DFT results

formula	case	functional	remark	result
OH-terminated α-cristobalite SiO2(101) with 4.9 single Si-OH groups per nm²	band of the O-H stretch of weakly hydrogen-bonded OH bonded to Si (the 3rd highest in wavenumber of 3 such; one mode per cell) at the reacting site after the step Hf-O-H* + HfCl4 → Hf-O-HfCl3* + HCl (earlier: HfCl4 binds at O-H and loses Cl as HCl, then H2O replaces the grafted group's Cl with OH, releasing HCl (three times)), simulation cell of 1.6 nm²	rev-vdW-DF2	the product may have lower forms	average length of the stretching bonds 0.982 Å
amorphous InGaZnO4 with a surface OH density of 6.9 nm⁻²	band of the C-C stretch of CH3 bonded to C (one mode per cell) at the reacting site after the step O-H* + ZnEt2 → O-ZnEt* + C2H6, simulation cell of 1.2 nm²	rev-vdW-DF2	one small patch, and a learned potential made the glass; the product may have lower forms	average length of the stretching bonds 1.533 Å
otherwise H-saturated Si(110) surface	band of the Si-H stretch of SiH bonded to Ge and two Si (one mode per cell) at the reacting site after the step SiH3CH3(g) → SiH2CH3* + H* (at two bonded surface atoms (bare Ge and bare Ge)), simulation cell of 1.3 nm²	PBEsol	the product may have lower forms	average length of the stretching bonds 1.509 Å
amorphous HfO2 with a surface OH density of 6.7 nm⁻²	band of the Hf-O stretch of OH bonded to two Hf (one mode per cell) at the reacting site after the step O-H* + MoO2Cl2 → O-MoO2Cl* + HCl, simulation cell of 1.2 nm²	r2SCAN+rVV10	one small patch, and a learned potential made the glass; the product may have lower forms	average length of the stretching bonds 2.121 Å; k_∥ (Cartesian, interatomic, along the bond) 7.0 eV/Å²
pristine Ir(111)	band of the antisymmetric C-H stretch of CH3 bonded to N (the highest in wavenumber of 3 such; one mode per cell) at the reacting site after the step Hf(NMe2)4 → Hf(NMe2)3* + NMe2*, simulation cell of 1.0 nm²	r2SCAN+rVV10	the product may have lower forms	average length of the stretching bonds 1.089 Å; k_∥ (Cartesian, interatomic, along the bond) 30.4 eV/Å²
pristine Ru(0001)	band of the C-C stretch of CH bonded to two C and Ru (mixed with the bend of CH bonded to two C and Ru; the highest in wavenumber of 3 such; 2 modes per cell) at the reacting site before the step C5H5* → C5H4* + H* (earlier: Cp is adsorbed alone), simulation cell of 1.0 nm²	r2SCAN+rVV10	-	average length of the stretching bonds 1.454 Å; k_∥ (Cartesian, interatomic, along the bond) 23.1 eV/Å²; participation of the named motion in the band 61 %
β-Si3N4(0001) surface terminated with 6.0 NH2 and 6.0 NH per nm²	band of the antisymmetric N-C stretch of CH3 bonded to N (2 modes per cell) at the reacting site after the step N-H* + Hf(NMe2)4 → N-Hf(NMe2)3* + HNMe2, simulation cell of 1.5 nm²	r2SCAN+rVV10	the product may have lower forms	average length of the stretching bonds 1.447 Å; k_∥ (Cartesian, interatomic, along the bond) 20.2 eV/Å²
hydroxyl-covered (0001) face of alpha-Al2O3 with 15.3 bridged OH groups/nm²	band of the O-H stretch of OH bonded to two Al (the higher in wavenumber of 2 such; 2 modes per cell) at the reacting site before the step O-H* + HfBr4 → O-HfBr3* + HBr, simulation cell of 1.4 nm²	rev-vdW-DF2	-	average length of the stretching bonds 0.968 Å